chlorine interstitial near the heterointerface of an amorphous SiO2 film on amorphous InGaZnO4, z = 0.1 Å into a-InGaZnO4 (z = 0 at interface 2), nearest bonded atoms 1 O at q = +1, 1 In and 1 Si at q = -1 by hybrid DFT (HSE06) (remark: one site in one model; a metastable level; the glass itself may hold the carrier; this method missed its lab check) => transition level above valence band of amorphous SiO2 (0/-1) 2.14 eV, transition level below conduction band of amorphous SiO2 (0/-1) 5.33 eV